DD-RSH-CAM run on orthorhombic perovskite calcium zirconate, O vacancy, 4c site (0.46, 0.25, 0.61) (remark: further charges may be stable) finished: transition level above valence band (+2/+1) = 4.54 eV, transition level below conduction band (+2/+1) = 2.48 eV, transition level above valence band (+1/0) = 5.47 eV, transition level below conduction band (+1/0) = 1.55 eV
r²SCAN+rVV10 with HSE06 band edges run on trigonal YCuTe₂ in P3m1, #156, F incorporated on the Te sublattice, Wyckoff site 1b, x = 1/3, y = 2/3, z = 0.75 finished: transition level above valence band (+1/0) = 1.10 eV, transition level below conduction band (+1/0) = 0.03 eV
DD-RSH-CAM run on rhombohedral Sr₆YAl(BO₃)₆ in R-3, #148, Li incorporated on the Sr sublattice (remark: further charges may be stable) finished: transition level above valence band (0/-1) = 2.50 eV, transition level below conduction band (0/-1) = 6.39 eV
r²SCAN+rVV10 with HSE06 band edges run on monoclinic WO(P₂O₇) in C2/m, #12, interstitial Li (remark: further charges may be stable) finished: transition level above valence band (+1/0) = 2.60 eV, transition level below conduction band (+1/0) = 0.99 eV